Simulation summary

compound, symmetry, system, theory, remark, result
W(110) (clean surface), -, "reaction [C2H5O]* + Ru(tmm)(CO)3 → [C2H5O]Ru(tmm)(CO)2* + CO (Ru(tmm)(CO)3 = tricarbonyl(trimethylenemethane)ruthenium) at a full inhibitor layer of ethanol (bound by EtOH → C2H5O* + ½ H2; 6.7 per nm²), less one molecule per cell,, 1.48 nm² supercell, gas pressure 10 Pa", transition-state theory on r²SCAN+rVV10, "not checked against measurements; from a constrained structure, not a true saddle; the final products' energy is unknown; the reference layer relaxed to a lower form; with estimated vibrations", "log10 of net reaction events per site per second at 150 °C, disregarding competing reactions -47.0; log10 of net reaction events per site per second at 250 °C, disregarding competing reactions -38.7; log10 of net reaction events per site per second at 350 °C, disregarding competing reactions -33.0"
Bi₂Ir₂O₇ pyrochlore, -, r²SCAN geometry, r2SCAN, -, average carrier speed at the Fermi level 3.37 ×10⁵ m/s
amorphous Ga-Zn oxide (Ga:Zn = 1:1), -, "O atom (bonded to 1 Ga and 3 Zn at 1.92 to 2.05 Å), defect-free, quenched sample 1", HSE06 on r²SCAN geometries, such values missed their lab check; a learned potential made the glass, electric quadrupole coupling constant C_Q of the O-17 nucleus 1.98 MHz
"beryllium- and hafnium-codoped wurtzite GaN, with 12.5% and 12.5% of cation sites occupied, respectively", -, "σ = 0, single SQS configuration, Ga₃₆Be₆Hf₆N₄₈", r²SCAN+rVV10, -, average Bader charge of Ga 1.65 e; average Bader charge of Hf 2.33 e; average Bader charge of Be 1.73 e; average Bader charge of N -1.75 e
the gas-phase ion-pair formation e⁻ + SeMe(vinyl) → SeMe⁻ + C2H3⁺ + e⁻, -, -, CCSD(T)//ωB97X-D3(BJ), not checked against measurements, thermochemical threshold at 0 K 10.01 eV
wurtzite BeO, P6₃mc, Y substituting for Be (Y_Be), r²SCAN with HSE06 band edges, an unsure finite-size correction; less sure for a partly filled d or f shell; the host's gap may be too narrow; the carriers probably lie mostly on the host's atoms; this method missed its lab check, triple acceptor level (2−/3−) above E_v 9.00 eV; triple acceptor level (2−/3−) below E_c 0.56 eV
"freestanding HfO₂ membrane with (011) faces and 8 cation layers, derived from the monoclinic P21/c polymorph", -, adsorbate-free, r²SCAN on r²SCAN+rVV10 geometries, not checked against measurements, specific surface energy (mean of both faces) 1.75 J/m2; energy difference E − E_m (m: bulk monoclinic P21/c phase) 509.5 meV per cation; absolute electrostatic potential energy difference between the vacuum regions on either side of the slab 0.00 eV
amorphous Ga-Zn oxide (Ga:Zn = 1:5), -, "Zn atom (bonded to 4 O; to 3 O without the defect; 2.71 Å from the defect) at an O vacancy holding one H (charge -1; as H on metal; the missing O was bonded to 1 Ga and 2 Zn; nearest metals Zn at 1.8 Å, Zn at 2.1 Å, Zn at 2.7 Å, Zn at 2.7 Å and Ga at 2.9 Å)", LAK on r²SCAN geometries, "such values missed their lab check; a learned potential made the glass; metals trap two of the electrons, and in HSE06 such forms are almost never as stable as charge +1", electric quadrupole interaction constant C_Q(⁶⁷Zn) 30.1 MHz
gas-phase reaction Y(OtBu)3 → Y(OtBu)2 + OtBu, -, -, CCSD(T)//PBE0-D3(BJ), not checked against measurements, bond dissociation enthalpy (BDE) at 298 K 474.0 kJ mol⁻¹
CH2CNH adsorbed on Si-terminated NiSi2(111), -, -, optB88-vdW//rev-vdW-DF2, the same calculation in rev-vdW-DF2 missed its lab check, "surface binding energy of the adsorbate, E_b (negative if bound) -1.98 eV; formation energy taking CH₄(g), NH₃(g) and H₂(g) as reference states 2.25 eV"
zinc blende GeSi, -, "B in an interstitial position (Bᵢ), an ordered alloy, charge 0, spin 1/2, about Cs symmetry, nucleus: Si with 4 Ge at 2.40 to 2.46 Å, 5.85 Å from the atom with the most spin", DD-PBE0 on HSE06 geometries, this charge is never the stable one, local spin population from Voronoi analysis 0.038 electrons
negative-ion formation pathway Rh(O₂CH) + e⁻ → O₂CH⁻ + Rh in the gas phase, -, -, B2GP-PLYP-D3(BJ)//ωB97X-D3(BJ), not checked against measurements; a ground state's spin is unsure; an atom's spin-orbit lowering may be too small, thermochemical threshold at 0 K 0.20 eV
α-cristobalite SiO₂(101) surface with 4.9 single silanols/nm², -, "etch step (*O)2SiCl2 + HF(g) → (*O)SiCl2F + *OH (HF breaking the Si-O back bond; once the site has reacted with 1 HCl), lateral cell size: 1.63 nm²", transition-state theory on HSE06-D3(BJ)//r²SCAN+rVV10 with a ωB97M-V cluster correction, r2SCAN+rVV10 missed its lab check on barriers, "log10 reaction rate (s⁻¹ per free site, from gas, 1 Torr, 25 °C) -16.7; log10 reaction rate (s⁻¹ per free site, from gas, 1 Torr, 250 °C) -8.6; log10 reaction rate (s⁻¹ per free site, from gas, 1 Torr, 600 °C) -4.2; log₁₀ of the surface reaction rate constant k (s⁻¹) from the adsorbed state at 25 °C -16.1; log₁₀ of the surface reaction rate constant k (s⁻¹) from the adsorbed state at 250 °C -4.0; log₁₀ of the surface reaction rate constant k (s⁻¹) from the adsorbed state at 600 °C 2.3"
sulfur at the Σ17 (410)[001] symmetric tilt boundary in face-centered cubic copper, -, Γ = 1/0.79 atoms/nm², r2SCAN, not checked against measurements, "free-surface segregation energy, ΔE_seg^FS, relative to substitutional solute in bulk Cu, for the lowest-energy site on either fracture surface (negative = segregation favored) -2.81 eV"
6-layer MoSe₂ with AbA BcB CaC AbA BcB CaC stacking, -, "stacking listed bottom to top, anions in uppercase", LDA, not checked against measurements, interplanar spacing across the van der Waals gap between layers 1 and 2 from the bottom 3.036 Å; interplanar spacing across the van der Waals gap between layers 2 and 3 from the bottom 3.045 Å; interplanar spacing across the van der Waals gap between layers 3 and 4 from the bottom 3.047 Å; interplanar spacing across the van der Waals gap between layers 4 and 5 from the bottom 3.045 Å; interplanar spacing across the van der Waals gap between layers 5 and 6 from the bottom 3.036 Å
Al(CH₃)₂Cl₂* → Al(CH₃)₂Cl* + Cl* on the Al-terminated RuAl(100) surface, -, -, harmonic transition-state theory on rev-vdW-DF2, this method missed its lab check on barriers, "base-10 logarithm of the forward reaction rate constant in s⁻¹ at 200 °C 12.8; base-10 logarithm of the forward reaction rate constant in s⁻¹ at 300 °C 12.9; base-10 logarithm of the forward reaction rate constant in s⁻¹ at 400 °C 12.9; log10 of the reverse rate constant in s⁻¹ at 300 °C, per site at unit coverages 10.5"